Computed values

Task: estimate the HSE06 result for Pb₂NbIrO₆ (Fm-3m) (with the lattice vectors of Ba₂NbIrO₆) (remark: doubtful).
Answer: hole mass (harmonic mean over directions) 1.698 m_e

Q: What does mBJ give for CuBS2 (P21) (+1.5% uniaxial strain along [001]) (remark: doubtful)?
A: The hole mass (harmonic mean over directions) is 1.590 m_e.

Q: What does HSE06 give for PbCr₂O₅ (P2₁/m) (remark: not the ground state; doubtful)?
A: The hole mass (harmonic mean over directions) is 2.800 m_e.

Task: estimate the HSE06 result for a sheet of Pb4Se3Te (remark: doubtful).
Answer: hole mass (harmonic mean over directions) 0.129 m_e